Computed values

Ba2LiAgP2 in C2/m by DFT (PBEsol) (remark: doubtful) => mean high-frequency relative permittivity 10.59, polarization-averaged long-wavelength refractive index 3.254
HgHf2Ti in P4/mmm, constrained to the MgHf2Ti lattice by DFT (PBEsol) => average Fermi velocity 2.526 10⁵ m/s
LaLuSbTe in R3m by HSE06 hybrid DFT => frequency of the lowest Γ-point optical mode (negative values denote imaginary frequencies) 91.54 cm⁻¹
ordered Ba2Si0.5Ge0.5Te2Se2 in Pm by r2SCAN meta-GGA (remark: without LO-TO splitting) => maximum zone-center phonon frequency (no LO-TO splitting) 407 cm⁻¹
BaCu2P2 in I4/mmm by optB88-vdW => formation energy per atom -0.6 eV per atom
SrCuO6I in P312 by r2SCAN meta-GGA => average electron effective mass 2.35 mₑ
Cu2Al2SeS3 in C2 by DFT (PBEsol) => formation energy per atom -0.8 eV per atom
KNaSbH in P3m1 by MACE-MPA-0 (machine-learned potential) => elastic constant C44 4.21 GPa, polycrystalline Poisson's ratio ν (Hill average) 0.320, longitudinal sound speed in the polycrystalline material 3.254 km/s, polycrystalline shear wave velocity 1.675 km/s, Debye temperature from elastic wave velocities 181.2 K
ordered Hg0.5Zn0.5Se in P3m1 by r2SCAN meta-GGA => frequency of the lowest Γ-point optical mode (negative values denote imaginary frequencies) 16.85 cm⁻¹
HfMo2N in P4/nmm by HSE06 hybrid DFT => formation energy per atom -0.9 eV per atom
TaPd4 in I4/m by DFT (PBEsol) => bulk modulus K 226 GPa
BiSb5O8S in P1 by DFT (PBEsol) => bulk modulus K 27 GPa
CSi13 in R3m by DFT (PBEsol) => frequency of the lowest Γ-point optical mode (negative values denote imaginary frequencies) 64.25 cm⁻¹
Ca3MgO in Pm-3m, on the lattice of Ba3MgO by DFT (PBEsol) => D(E) averaged from about 0.2 eV below to about 0.2 eV above EF 0.593 states/eV per atom, intraband plasma frequency ωp (isotropic average) 3.663 eV, direction-averaged ρλ 20.36 10⁻¹⁶ Ω m²
W2RhCu in I4/mmm by MACE-MPA-0 (machine-learned potential) => formation energy per atom 0.1 eV per atom
Zr2As2S in I4/mmm by PET-MAD-S 1.6 (machine-learned potential) (remark: without LO-TO splitting) => maximum zone-center phonon frequency (no LO-TO splitting) 417 cm⁻¹